{"formula": "PuTh3Sr4N8", "sg": "R-3m", "xc": "r2SCAN", "formation energy per atom [eV per atom]": -1.47}
{"formula": "Hg2SiO4", "sg": "Fddd", "xc": "r2SCAN+rVV10", "electron band mass [m_e]": 0.43}
{"formula": "TiRuRhIn", "sg": "F-43m", "xc": "r2SCAN", "cell volume per atom [Å3/atom]": 15.4}
{"formula": "PdCoP2O7", "sg": "C2", "xc": "HSE06", "size of the largest magnetic moment inside any cobalt atomic sphere [μ_B]": 2.60}
{"formula": "Cu6As4S9", "sg": "P1", "xc": "r2SCAN", "electron DOS effective mass [m_e]": 2.0, "electron effective density of states (Nc) at 300 K [cm⁻³]": 6.9e+19, "spacing of the two lowest CBs [eV]": 0.04, "m_h* [m_e]": 0.74, "density of states effective mass of holes [m_e]": 1.3, "effective density of states in the valence band at 300 K [cm⁻³]": 3.5e+19}
{"formula": "SnRh4Sc5", "sg": "P4/mmm", "xc": "r2SCAN", "formation energy per atom [eV per atom]": -0.96}
{"formula": "Zr3Ni8Zn", "sg": "R3m", "xc": "r2SCAN", "remark": "metallic, and in good metals electrons carry most of the heat", "K/μ": 2.33, "longitudinal wave speed c_L [km s⁻¹]": 5.81, "transverse elastic wave velocity v_t [km s⁻¹]": 3.03, "Debye-averaged speed of sound [km s⁻¹]": 3.39, "Debye temperature θ_D [K]": 427, "minimal lattice thermal conductivity (k_min) [W/(m·K)]": 1.2}
{"formula": "Mg9YSr2", "sg": "R-3m", "xc": "r2SCAN", "average QTAIM atomic volume of Sr [Å3]": 23.6, "average QTAIM atomic volume of Y [Å3]": 25.9, "average QTAIM atomic volume of Mg [Å3]": 29.2}
{"formula": "AgMg5Ba6", "sg": "Cmmm", "xc": "r2SCAN", "remark": "metallic, and in good metals electrons carry most of the heat", "K/μ": 1.79, "longitudinal wave speed c_L [km s⁻¹]": 2.91, "transverse elastic wave velocity v_t [km s⁻¹]": 1.65, "Debye-averaged speed of sound [km s⁻¹]": 1.83, "Debye temperature θ_D [K]": 159, "minimal lattice thermal conductivity (k_min) [W/(m·K)]": 0.29}
{"formula": "IrTeSe2", "sg": "P1", "case": "193Ir Mössbauer effect", "xc": "r2SCAN", "mean isomer shift δ with respect to metallic iridium [mm/s]": -0.76}
{"formula": "ZrMg2Sc4", "sg": "Cmmm", "xc": "r2SCAN", "energy width ΔE of the hyperbolic window [eV]": 0.00, "mean interband ε″ (800–2500 nm)": 47}
{"formula": "OsC4O4Cl2", "sg": "C2/c", "xc": "r2SCAN+rVV10", "slope of E_g versus pressure [meV/GPa]": -58.7, "computed V(dE_g/dV) [eV]": 0.69, "computed slope of the minimum direct gap vs. ln(V/V_0) [eV]": 0.76, "bulk modulus −V(∂P/∂V) [GPa]": 11.8}